crystal, symmetry, system, method, lowest Γ-point phonon frequency excluding acoustic modes (imaginary reported as negative) [1/cm]
NiSrSeO₆, P312, at a pressure of 4 GPa, DFT (LDA), 142.7